We ran G₀W₀@r2SCAN (with r2SCAN's spin-orbit coupling added) on Tl₃PO₄ (thallium(I) phosphate) (space group No. 147) and found that its calculated G0W0+SOC direct band gap is 4.33 eV and its calculated Eg,dir − Eg (G0W0+SOC) is 0.28 eV.